With DFT-HSE06, we obtain for the (1 1 0) surface of Ca5 Pd4 Rh1 (P4/mmm) (film thickness 9.9 Å) a WF of 3.0 eV.

Calculations on a neutral vacant gold site in Au1 Ca2 Cu1 (P4/mmm) (32-atom host supercell) with HSEsol yield a DOS within ~0.4 eV of EF of 0.569 states/eV per atom.

With DFT-r2SCAN, we obtain for the (1 0 0) surface of Ti1 Zn1 Zr4 (Cmmm) (film thickness 10.8 Å) a WF of 3.7 eV.

Calculations on the (1 0 0) surface of Pd3 Pt2 Zn2 (C2/m) (film thickness 8.7 Å) with DFT-r2SCAN yield a theoretical bandgap of 0.0 eV.

Calculations on a substitutional niobium impurity at the indium site in zinc blende indium arsenide (12.5% Nb-doped) with PBEsol+DMFT yield a largest screened d-shell local moment in the paramagnetic phase of 1.644 Bohr magnetons and a largest instantaneous d-shell magnetic moment of 2.202 Bohr magnetons.

With MVS, we obtain for a substitutional palladium impurity at the germanium site in orthorhombic copper germanate (25% Pd-doped) (remark: not the ground state; doubtful) a total magnetization of the cell of 1.999 Bohr magnetons and a highest spin moment of any atom of 0.678 Bohr magnetons.

Calculations on the (1 0 0) surface of Ge2 La1 Mn1 Pd1 (I-4m2) (film thickness 6.4 Å) with DFT-r2SCAN yield a total magnetic moment per atom of 0.8 Bohr magnetons per atom.

With DFT-PBEsol, we obtain for a substitutional silicon impurity at the germanium site in Ga1 Ge1 Mn1 (P4/nmm) (sublattice concentration 1/8) a DOS within ~0.4 eV of EF of 0.567 states/eV per atom, a spin polarization around the Fermi energy of -43.05 %, a total magnetization of the cell of 13.14 Bohr magnetons and a highest spin moment of any atom of 1.834 Bohr magnetons.

With r²SCAN+D3(BJ), we obtain for a neutral vacant gallium site (site 3 of 3) in As3 Ga5 N2 (C2) (30-atom cell, chemical potentials of the pure elements) (remark: doubtful: it includes the strain energy of another functional's geometry) a formation enthalpy of 3.8 eV.

With DFT-HSE06, we obtain for CuBC4N4 (copper(I) tetracyanoborate) (P-43m) a theoretical maximum bandgap in the neighbourhood of the Fermi energy of 4.852 eV and a theoretical HOMO-LUMO gap of 4.852 eV.

Calculations on K1 O4 Pt2 Rb1 (Amm2) with TM yield a DOS within ~0.2 eV of EF of 0.589 states/eV per atom.

With DFT-r2SCAN, we obtain for the (0 1 0) surface of Ru6 Si5 Ti1 (Cmmm) (film thickness 6.2 Å) a surface energy σ of 1.8 J/m^2.

With DFT-HSE06, we obtain for a neutral Ga-on-P antisite (next to 2 Ga and 2 In) in InGa6P2As5 (Cm) (28-atom cell) a theoretical maximum bandgap in the neighbourhood of the Fermi energy of 0.334 eV and a theoretical HOMO-LUMO gap of 0.000 eV.

With DFT-r2SCAN, we obtain for the (0 1 0) surface of In2 Mg1 Rh3 (Cmmm) (film thickness 20.1 Å) a DOS within ~0.2 eV of EF of 0.374 states/eV per atom.

Calculations on the (110) surface of CsKPdH2 (I4mm) (6.0 Å film) with DFT-HSE06 yield a theoretical direct band gap of 2.091 eV.

Calculations on a substitutional tin impurity at the gallium site (9-fold site) in Ag6 Ca1 Ga4 (P-6m2) (sublattice concentration 1/12) with DFT (LDA) (remark: doubtful: it includes the strain energy of another functional's geometry) yield a ΔE_sub of 0.5 eV.